Within HSE06, monoclinic GaLaSrS₄ [#11] is found to have a calculated band-gap energy of 2.41 eV.

KAuS [Cmcm] was studied in HSE06, where its calculated band-gap energy equals 2.99 eV.

YNiP2 [I-4m2] was studied in r2SCAN, where its calculated band-gap energy equals 0.00 eV.

Tl2BaThS4 [P2/m] was studied in HSE06, where its calculated band-gap energy equals 2.16 eV.